Task: estimate the PET-OMAD-S (machine-learned potential) result for BiNaS2 in No. 12.
Answer: total energy with respect to the Fdd2-ordered phase -20.11 meV per atom